crystal, symmetry, system, method, remark, result
Cu2VTe3S, #8, -, optB88-vdW, doubtful: it includes the strain energy of another functional's geometry, formation energy from the elements -0.3 eV atom⁻¹
SrMgAg5, #119, [001] axis strained uniaxially by -1.5%, DFT (PBEsol), -, volume 20 A^3/atom
CaTaVO6, Cm, -, DFT (PBEsol), doubtful: the cell and its end members may not have kept one structure, energy relative to the composition-weighted average of CaV2O6 and CaTa2O6 in their C2/m forms 59.93 meV/atom
CaMgYZn, #99, -, hybrid DFT (HSE06), doubtful: it includes the strain energy of another functional's geometry, formation energy from the elements -0.2 eV atom⁻¹